TiSiO₄ (F4̄3m); LDA; electron effective mass 3.27 m_e
Li₂CuP (F4̄3m); GGA-PBEsol; electron effective mass 0.61 m_e
HfZrN₂O (I4mm); LDA (remark: doubtful); electron effective mass 0.32 m_e
ordered LiGaSe₀.₅S₁.₅ (C2); HISS+SOC; electron effective mass 0.33 m_e
BaMgN₁₂ (F222); r2SCAN-L; electron effective mass 0.84 m_e
NaAuBaSe₂ (P2/c); AM05; electron effective mass 0.54 m_e
Hf2N2Te (Immm); GGA-PBEsol (remark: doubtful); electron effective mass 0.34 m_e
ordered In₀.₅Al₀.₅P₀.₂₅Sb₀.₅As₀.₂₅ (C2); LDA; electron effective mass 0.07 m_e